{"compound": "SiO₂(0001) (α-quartz, 9.7 geminal silanols/nm²)", "system": "O atom (in CH2O; bonded to C, and to Si of the surface; accepting an H bond from O) of reacted HCHO (turned into CH3O2 (with OH from the slab, on Si)), coverage 0.70 per nm²", "method": "PBEsol ΔSCF on r2SCAN+rVV10 geometries", "remark": "not checked against measurements; other products may be lower", "ΔE_B(O 1s) relative to C-bonded O in HCHO gas [eV]": -1.30}
{"compound": "amorphous InGaZnO₄ surface at a coverage of 6.9 OH per nm²", "system": "O atom (in C3H8AlO2; bonded to C and Al, and to Ga of the surface) of the adsorbed product of the step O-AlMe(OiPr)* + H2O → O-Al(OH)(OiPr)* + CH4 (earlier: AlMe2(OiPr) monomer binds at O-H and loses Me as CH4), coverage 0.86 per nm²", "method": "r2SCAN ΔSCF on r2SCAN+rVV10 geometries", "remark": "not checked against measurements; one small patch, and a learned potential made the glass; the surface is metastable, as it has a lower form; the product may have lower forms", "O 1s binding energy shift relative to O bonded to C and Al in gas-phase AlMe2(OiPr) [eV]": 0.30, "initial-state part of the O 1s shift (relative to O bonded to C and Al in gaseous AlMe2(OiPr)) [eV]": 1.47, "final-state (screening) part of the O 1s shift (relative to O bonded to C and Al in gaseous AlMe2(OiPr)) [eV]": -1.17}
{"compound": "amorphous Al₂O₃ surface at a coverage of 7.2 OH per nm²", "system": "O atom (bonded to C, and to Al of the surface) of intact adsorbed EtCOOH, coverage 0.90 per nm²", "method": "HSE06 ΔSCF on r2SCAN+rVV10 geometries", "remark": "not checked against measurements; one small patch, and a learned potential made the glass; the surface is metastable, as it has a lower form", "core-level O 1s binding-energy shift (relative to O bonded to C in gaseous EtCOOH) [eV]": 0.07}
{"compound": "amorphous Ga-Zn oxide (Ga:Zn = 5:1)", "system": "O atom (neighbours Ga at 1.86 Å (which has 4 O), Ga at 1.90 Å (5 O), Ga at 1.90 Å (5 O); 2.41 Å from the defect) at interstitial H (charge -1; as H on metal; nearest metals Ga at 1.5 Å, Ga at 1.8 Å, Ga at 3.0 Å, Ga at 3.1 Å and Ga at 3.2 Å)", "method": "r2SCAN ΔSCF", "remark": "not checked against measurements; a learned potential made the glass; usually not the lowest form at this charge; without the cell's charged background, about 0.2 eV higher per unit of positive charge", "E_B(O 1s) − ⟨E_B(O 1s, defect-free film)⟩ [eV]": -0.59}
{"compound": "Ga₂O₃ in the amorphous state", "system": "O atom (neighbours Ga at 1.81 Å (which has 4 O), Ga at 1.92 Å (4 O), Ga at 1.94 Å (5 O); H at 2.26 Å; 2.26 Å from the defect) at an O vacancy holding one H (charge -1; as H on metal; the missing O was bonded to 3 Ga; nearest metals Ga at 1.3 Å, Ga at 1.8 Å, Ga at 2.5 Å, Ga at 3.0 Å and Ga at 3.1 Å)", "method": "LAK ΔSCF on r2SCAN geometries", "remark": "not checked against measurements; a learned potential made the glass; metals trap two of the electrons, and in HSE06 such forms are almost never as stable as charge +1; without the cell's charged background, about 0.2 eV higher per unit of positive charge", "E_B(O 1s) − ⟨E_B(O 1s, defect-free film)⟩ [eV]": -0.50}
{"compound": "TiN(001)/a-HfO₂/TiN(001) stack with 5.2 extra O atoms per nm²", "system": "O atom (bonded to 2 Ti at 1.85 to 2.08 Å and 1 Hf at 2.06 Å; 2.4 Å from the defect's centre; 1.5 Å outside the electrode's outer plane) at interstitial F (2.5 Å into the amorphous HfO2 from the electrode's outer plane) in a stack", "method": "r2SCAN ΔSCF", "remark": "atoms' shifts narrowly missed their lab check; one small model of the interface; the stack has a lower, rebuilt form; includes a wider rearrangement of the stack; atoms move off their sites", "XPS binding-energy shift of O 1s from the same atom's defect-free value [eV]": -0.74}
{"compound": "Si(111) surface with each outermost Si atom capped by one H atom", "system": "O atom (bonded to Ru; one of 2 alike) of intact adsorbed RuO4, coverage 0.87 per nm²", "method": "PBEsol ΔSCF on r2SCAN+rVV10 geometries", "remark": "not checked against measurements; at best metastable, as a reacted form is lower; a bond of the surface opens; less sure, as electrons probably drifted into a level that the hole pulls down", "ΔE_B(O 1s) relative to Ru-bonded O in RuO₄ gas [eV]": -4.50}
{"compound": "amorphous In-Ga-Zn oxide (In:Ga:Zn = 4:2:3)", "system": "O atom (neighbours Zn at 1.91 Å (which has 4 O), In at 2.11 Å (5 O), In at 2.14 Å (6 O), Zn at 2.26 Å (5 O)), defect-free, quenched sample 5", "method": "r2SCAN ΔSCF", "remark": "not checked against measurements; a learned potential made the glass", "E_B(O 1s) − ⟨E_B(O 1s, defect-free film)⟩ [eV]": -0.25}